GaIn2AsSb2 in P3m1, +2% strain along [1-100], no Poisson relaxation
functional: PBE
strain-induced change in total energy: 2.734 meV per atom
uniaxial stress (tension positive): 1.413 GPa

orthorhombic MgGeN2 in Pna21, +3% biaxial strain in the (100) plane
functional: PBE+D3
strain-induced change in total energy: 17.97 meV per atom
mean in-plane stress σ_∥ (positive = tensile): 7.665 GPa

V2Ti3N5 in Immm, -1.5% strain along [100], no Poisson relaxation
functional: PET-MAD-S 1.6 (machine-learned potential)
strain-induced change in total energy: 3.064 meV per atom
uniaxial stress (tension positive): -7.276 GPa

wurtzite gallium phosphide, under biaxial strain of +2% in the (0001) plane
functional: PBEsol
strain-induced change in total energy: 9.832 meV per atom
mean in-plane stress σ_∥ (positive = tensile): 3.597 GPa

NiPtCoMn in Pmmm, under biaxial strain of -2.25% in the (100) plane
functional: MACE-MPA-0 (machine-learned potential)
strain-induced change in total energy: 13.41 meV per atom
mean in-plane stress σ_∥ (positive = tensile): -7.915 GPa

NbTa2N3 in Cm, under biaxial strain of +1% in the (001) plane
functional: PBEsol
strain-induced change in total energy: 4.694 meV per atom
mean in-plane stress σ_∥ (positive = tensile): 7.186 GPa

bismuth telluride (Bi2Te3) in R-3m, under biaxial strain of +2.4% in the (0001) plane
functional: PBE+D3
strain-induced change in total energy: 7.729 meV per atom
mean in-plane stress σ_∥ (positive = tensile): 1.467 GPa

HfO2 in P42/nmc, +2% biaxial strain in the (110) plane, other dimensions held
functional: CHGNet 0.3.0+D3(BJ) (machine-learned potential)
strain-induced change in total energy: 12.75 meV per atom
mean in-plane stress σ_∥ (positive = tensile): 8.688 GPa